Calculated properties

We ran r2SCAN with a full core hole on an O atom (neighbours Zn at 1.91 Å (which has 4 O), Zn at 1.98 Å (4 O), In at 2.20 Å (5 O), In at 2.39 Å (6 O); 2.67 Å from the defect) at an O vacancy (charge +2; the missing O was bonded to 3 In and 1 Zn; nearest metals In at 2.2 Å, In at 2.6 Å, Zn at 2.7 Å, In at 2.7 Å and In at 3.3 Å) in a-In–Ga–Zn–O with cation ratio In:Ga:Zn = 2:1:1 (remark: such values missed their lab check; a learned potential made the glass; includes a lasting rearrangement of the glass) and found that its O K-edge XAS onset shift vs. the same atom in the defect-free structure is 0.02 eV and its O K-edge NEXAFS centroid shift referenced to the same atom without the defect is -0.28 eV. When Mg on Ga's site with added H near the interface of Si3N4 on the polar faces of GaN (depth 3.2 Å in the GaN, Ga-polar (0001) face against Si3N4, interface 1) is calculated with HSE (remark: one site in one model; its depth differs with its charge), the M_tot (spin) for charge state 0 is 0.00 μ_B. When an ordered monolayer of the sulfonic acid C6H6O3S (R-SO3H → RSO3* + H*, R = phenyl, H* on a surface anion) on clean (1-102) facet of α-phase Al2O3 (molecules packed at 2.74 per nm², 2 to a cell) is calculated with rev-vdW-DF2 (remark: this kind of calculation missed its lab check), the coating thickness t (highest atom of the surface before coating to highest atom of the monolayer, H ignored) is 5.0 angstrom. We ran rev-vdW-DF2//r2SCAN+rVV10 on the removal of one surface atom as GeCl4(g) on Ge(110), H-capped at every top Ge atom, with Cl in place of 6.6 H per nm² (cell area 1.36 nm²) (remark: not checked against measurements; an upper bound) and found that its energy required for removal at the least strongly held site found, any ligands being taken from the surface is 2.30 eV.